1. reaction Al(C2H5)2(dmap)* → Al(C2H5)2* + dmap* on Al/Ni-terminated NiAl(110), dmap: 1-dimethylamino-2-propoxide: harmonic transition-state theory on RPBE//rev-vdW-DF2 (remark: the reactant is unbound in this method, so this means little) base-10 logarithm of the forward reaction rate constant in s⁻¹ at 200 °C 7.4, base-10 logarithm of the forward reaction rate constant in s⁻¹ at 300 °C 8.4, base-10 logarithm of the forward reaction rate constant in s⁻¹ at 400 °C 9.2
2. the reaction CH3N(C)CH2C(CH2)O* → CH3N(C)CH2C(CH)O* + H* on Ni(111): harmonic transition-state theory on optB88-vdW//rev-vdW-DF2 (remark: the same calculation in rev-vdW-DF2 missed its lab check on barriers) base-10 logarithm of the forward reaction rate constant in s⁻¹ at 200 °C 7.2, base-10 logarithm of the forward reaction rate constant in s⁻¹ at 300 °C 8.2, base-10 logarithm of the forward reaction rate constant in s⁻¹ at 400 °C 9.0, log10(k_rev/s⁻¹) at 300 °C, per site at unit coverages 8.3
3. adsorbed H2O + adsorbed Cl → adsorbed HCl + adsorbed OH on Si-terminated tetragonal MoSi2(112): harmonic transition-state theory on RPBE//rev-vdW-DF2 (remark: a lower minimum lies just before the saddle) log10 k_fwd (s⁻¹ per site, unit coverages) at 200 °C 9.0, log10 k_fwd (s⁻¹ per site, unit coverages) at 300 °C 9.4, log10 k_fwd (s⁻¹ per site, unit coverages) at 400 °C 9.8
4. CH2OH(ads) → HCHO(ads) + H(ads) on HfN(100) with mixed Hf/N termination: harmonic transition-state theory on RPBE//rev-vdW-DF2 (remark: the program warned about an electronic state) base-10 logarithm of the forward reaction rate constant in s⁻¹ at 200 °C 5.9, base-10 logarithm of the forward reaction rate constant in s⁻¹ at 300 °C 7.0, base-10 logarithm of the forward reaction rate constant in s⁻¹ at 400 °C 7.7, log10(k_rev/s⁻¹) at 300 °C, per site at unit coverages -2.6
5. surface reaction WF3_ads → WF2_ads + F_ads on single-crystal W(110): harmonic transition-state theory on rev-vdW-DF2 (remark: this method missed its lab check on barriers) base-10 logarithm of the forward reaction rate constant in s⁻¹ at 200 °C 6.2, base-10 logarithm of the forward reaction rate constant in s⁻¹ at 300 °C 7.4, base-10 logarithm of the forward reaction rate constant in s⁻¹ at 400 °C 8.3, log10(k_rev/s⁻¹) at 300 °C, per site at unit coverages 6.8
6. surface reaction BI3_ads → BI2_ads + I_ads on single-crystal Mo(111): harmonic transition-state theory on rev-vdW-DF2 (remark: this method missed its lab check on barriers; no saddle was found on the path; a reactant or product has no intact minimum; further bonds break past the saddle) base-10 logarithm of the forward reaction rate constant in s⁻¹ at 200 °C 12.5, base-10 logarithm of the forward reaction rate constant in s⁻¹ at 300 °C 12.6, base-10 logarithm of the forward reaction rate constant in s⁻¹ at 400 °C 12.7, log10 of the reactive sticking coefficient at 300 °C 0.0
7. AlH3(N(CH3)3)(a) → AlH2(N(CH3)3)(a) + H(a) on CoAl (110) with Al/Co termination: harmonic transition-state theory on RPBE//rev-vdW-DF2 (remark: it probably has a faster way to split) base-10 logarithm of the forward reaction rate constant in s⁻¹ at 200 °C 13.0, base-10 logarithm of the forward reaction rate constant in s⁻¹ at 300 °C 13.1, base-10 logarithm of the forward reaction rate constant in s⁻¹ at 400 °C 13.1, log10(k_rev/s⁻¹) at 300 °C, per site at unit coverages 11.5, log10 of the reactive sticking coefficient at 300 °C 0.0
8. surface reaction CCOH_ads → CCO_ads + H_ads on single-crystal Ir(211): harmonic transition-state theory on RPBE//rev-vdW-DF2 base-10 logarithm of the forward reaction rate constant in s⁻¹ at 200 °C 1.7, base-10 logarithm of the forward reaction rate constant in s⁻¹ at 300 °C 3.7, base-10 logarithm of the forward reaction rate constant in s⁻¹ at 400 °C 5.1, log10(k_rev/s⁻¹) at 300 °C, per site at unit coverages 0.6